Computed values

Within DFT (r2SCAN), Cs3AgTe2O8 [P-3m1, no. 164] is found to have a nearest-neighbour bond length d(Te–O) of 1.81 Å, a nearest-neighbour bond length d(Ag–O) of 2.52 Å and a nearest-neighbour bond length d(Cs–O) of 2.88 Å. Within DFT (r2SCAN), Sr4HgSn2 [R-3m, no. 166] is found to have a nearest-neighbour bond length d(Sr–Hg) of 3.45 Å and a nearest-neighbour bond length d(Sr–Sn) of 3.46 Å. Within DFT (r2SCAN), Ba2In5Ge3 [P-4m2, no. 115] is found to have a nearest-neighbour bond length d(In–Ge) of 2.73 Å, a closest Ge–Ge contact distance of 2.78 Å, a closest In–In contact distance of 2.97 Å and a nearest-neighbour bond length d(Ba–In) of 3.62 Å. RbAgBe2F6 [C2/c, no. 15] was studied in DFT (r2SCAN), where its nearest-neighbour bond length d(Be–F) equals 1.51 Å, its nearest-neighbour bond length d(Ag–F) equals 2.45 Å and its nearest-neighbour bond length d(Rb–F) equals 2.78 Å. Within r²SCAN+rVV10, W3MoTe6Se2 [P3m1] is found to have a nearest-neighbour bond length d(W–Se) of 2.57 Å, a nearest-neighbour bond length d(Mo–Te) of 2.71 Å and a nearest-neighbour bond length d(W–Te) of 2.71 Å. Within DFT (r2SCAN), Y2O2Se (yttrium oxyselenide) [P63/mmc, no. 194] is found to have a nearest-neighbour bond length d(Y–O) of 2.28 Å and a nearest-neighbour bond length d(Y–Se) of 2.98 Å. Within DFT (r2SCAN), La9In4 [I4/m] is found to have a nearest-neighbour bond length d(La–In) of 3.27 Å. Within DFT (r2SCAN), BaSrCeBiO6 [P-1] is found to have a nearest-neighbour bond length d(Bi–O) of 2.12 Å, a nearest-neighbour bond length d(Ce–O) of 2.13 Å, a nearest-neighbour bond length d(Sr–O) of 2.50 Å and a nearest-neighbour bond length d(Ba–O) of 2.61 Å. Ag3Au4Ga [Immm, no. 71] was studied in DFT (r2SCAN), where its nearest-neighbour bond length d(Au–Ga) equals 2.61 Å, its nearest-neighbour bond length d(Ag–Ga) equals 2.82 Å, its closest Ag–Ag contact distance equals 2.86 Å and its nearest-neighbour bond length d(Ag–Au) equals 2.86 Å. Within DFT (r2SCAN), LiBaPb2 [P21/m, no. 11] is found to have a nearest-neighbour bond length d(Li–Pb) of 2.84 Å and a nearest-neighbour bond length d(Ba–Pb) of 3.70 Å. BaSrZnTe3 [Pnma, no. 62] was studied in r²SCAN+rVV10, where its nearest-neighbour bond length d(Zn–Te) equals 2.63 Å, its nearest-neighbour bond length d(Sr–Te) equals 3.39 Å and its nearest-neighbour bond length d(Ba–Te) equals 3.41 Å. AgGaSn [P4/nmm, no. 129] was studied in DFT (r2SCAN), where its nearest-neighbour bond length d(Ag–Ga) equals 2.75 Å and its nearest-neighbour bond length d(Ag–Sn) equals 2.87 Å. Within r²SCAN+U, TlCr(SO4)2 [P-3, no. 147] is found to have a nearest-neighbour bond length d(S–O) of 1.46 Å, a nearest-neighbour bond length d(Cr–O) of 1.98 Å and a nearest-neighbour bond length d(Tl–O) of 2.96 Å. Within r²SCAN+rVV10, Ba2LaIn2Sb4 [C2/m, no. 12] is found to have a nearest-neighbour bond length d(In–Sb) of 2.84 Å, a nearest-neighbour bond length d(La–Sb) of 3.28 Å and a nearest-neighbour bond length d(Ba–Sb) of 3.64 Å. Y6Ge2AsSe3 [C2/m] was studied in r²SCAN+rVV10, where its nearest-neighbour bond length d(Y–Ge) equals 2.82 Å, its nearest-neighbour bond length d(Y–As) equals 2.87 Å and its nearest-neighbour bond length d(Y–Se) equals 2.95 Å. ordered CsCd0.5Zn0.5P [Ibam, no. 72] was studied in r²SCAN+rVV10, where its nearest-neighbour bond length d(Zn–P) equals 2.53 Å, its nearest-neighbour bond length d(Cd–P) equals 2.70 Å and its nearest-neighbour bond length d(Cs–P) equals 3.41 Å. RbVBr3 [P63cm] was studied in r²SCAN+U+rVV10, where its nearest-neighbour bond length d(V–Br) equals 2.63 Å and its nearest-neighbour bond length d(Rb–Br) equals 3.58 Å. Within r²SCAN+rVV10, K2Ca2BiSb [P4mm] is found to have a nearest-neighbour bond length d(Ca–Sb) of 3.15 Å, a nearest-neighbour bond length d(Ca–Bi) of 3.19 Å, a nearest-neighbour bond length d(K–Bi) of 3.53 Å and a nearest-neighbour bond length d(K–Sb) of 3.54 Å. Within DFT (r2SCAN), HoRhGe2 [Immm, no. 71] is found to have a nearest-neighbour bond length d(Rh–Ge) of 2.43 Å, a closest Ge–Ge contact distance of 2.45 Å, a nearest-neighbour bond length d(Ho–Ge) of 2.94 Å and a nearest-neighbour bond length d(Ho–Rh) of 3.15 Å. Within DFT (r2SCAN), Zr5Ga2Sb2 [Cmce, no. 64] is found to have a closest Ga–Ga contact distance of 2.65 Å, a nearest-neighbour bond length d(Zr–Ga) of 2.80 Å and a nearest-neighbour bond length d(Zr–Sb) of 2.95 Å. Cs2CeInBr6 [Pmmn, no. 59] was studied in r²SCAN+U, where its nearest-neighbour bond length d(Ce–Br) equals 2.88 Å, its nearest-neighbour bond length d(In–Br) equals 3.19 Å and its nearest-neighbour bond length d(Cs–Br) equals 3.71 Å. Ca3Zn2In [P4/mmm, no. 123] was studied in DFT (r2SCAN), where its nearest-neighbour bond length d(Ca–Zn) equals 3.16 Å and its nearest-neighbour bond length d(Ca–In) equals 3.32 Å. Ag2MnF8 [P-3m1, no. 164] was studied in r²SCAN+U, where its nearest-neighbour bond length d(Mn–F) equals 1.81 Å and its nearest-neighbour bond length d(Ag–F) equals 2.06 Å. Within DFT (r2SCAN), Rh7PtGa4 [P-1] is found to have a nearest-neighbour bond length d(Rh–Ga) of 2.48 Å and a nearest-neighbour bond length d(Pt–Ga) of 2.55 Å. Zn2Ga2Al3 [C2/m] was studied in DFT (r2SCAN), where its nearest-neighbour bond length d(Zn–Al) equals 2.76 Å and its nearest-neighbour bond length d(Zn–Ga) equals 2.79 Å. Within DFT (r2SCAN), TiIrAl [P63/mmc, no. 194] is found to have a nearest-neighbour bond length d(Ir–Al) of 2.53 Å and a closest Ti–Ti contact distance of 2.68 Å. TiTaCAs [P-3m1, no. 164] was studied in DFT (r2SCAN), where its nearest-neighbour bond length d(Ti–C) equals 2.19 Å, its nearest-neighbour bond length d(Ta–C) equals 2.21 Å and its nearest-neighbour bond length d(Ti–As) equals 2.61 Å. UNp2F11 [Ibam, no. 72] was studied in r²SCAN+U, where its nearest-neighbour bond length d(Np–F) equals 2.21 Å and its nearest-neighbour bond length d(U–F) equals 2.29 Å. Nd4Re2O11 [P42/n] was studied in DFT (r2SCAN), where its nearest-neighbour bond length d(Re–O) equals 1.88 Å and its nearest-neighbour bond length d(Nd–O) equals 2.34 Å. Within r²SCAN+U, InAlVF6 [P312, no. 149] is found to have a nearest-neighbour bond length d(Al–F) of 1.82 Å, a nearest-neighbour bond length d(V–F) of 2.09 Å and a nearest-neighbour bond length d(In–F) of 2.76 Å. Within r²SCAN+rVV10, VSe2 (vanadium diselenide) [Fmm2, no. 42] is found to have a nearest-neighbour bond length d(V–Se) of 2.49 Å. AuSb2Xe2F12 [P-1, no. 2] was studied in r²SCAN+rVV10, where its nearest-neighbour bond length d(Sb–F) equals 1.87 Å, its nearest-neighbour bond length d(Au–F) equals 2.15 Å and its nearest-neighbour bond length d(Au–Xe) equals 2.73 Å.